DFT results

When an O atom (bonded to 1 Ga and 3 Zn; 2.51 Å from the defect) at interstitial H (charge -1; as H on metal; nearest metals Ga at 1.8 Å, Zn at 1.8 Å, Zn at 2.0 Å, Ga at 2.7 Å and In at 3.5 Å) in amorphous InGaZnO4 quenched at 270 K/ps is calculated with LAK on r2SCAN geometries (remark: such values missed their lab check; a learned potential made the glass; usually not the lowest form at this charge), the quadrupole coupling C_Q of ¹⁷O is -3.73 MHz.